Simulation summary

crystal; symmetry; system; functional; remark; result
Al3 Y1; P6₃/mmc, #194; 0.2 at.% Y-rich; RPBE + transition-state theory with r2SCAN vibrations; "the same calculation in r2SCAN missed its lab check on diffusion in compounds; a lower path may exist"; "Arrhenius activation energy at 300 °C of the net-transport (not tracer) diffusivity of Y (in the basal plane) 2.27 eV; log10 of the net-transport (not tracer) diffusivity of Y in cm²/s at 100 °C (in the basal plane) -33.3; log10 of the net-transport (not tracer) diffusivity of Y in cm²/s at 300 °C (in the basal plane) -22.6; log10 of the net-transport (not tracer) diffusivity of Y in cm²/s at 400 °C (in the basal plane) -19.7"
YSi (yttrium monosilicide); Cmcm, #63; stoichiometric composition; PBEsol + transition-state theory with r2SCAN vibrations; "the same calculation in r2SCAN missed its lab check on diffusion in compounds; a lower path may exist"; "Arrhenius activation energy at 300 °C of the net-transport (not tracer) diffusivity of Y (along b) 4.93 eV; log10 of the net-transport (not tracer) diffusivity of Y in cm²/s at 100 °C (along b) -66.3; log10 of the net-transport (not tracer) diffusivity of Y in cm²/s at 300 °C (along b) -43.0; log10 of the net-transport (not tracer) diffusivity of Y in cm²/s at 400 °C (along b) -36.6"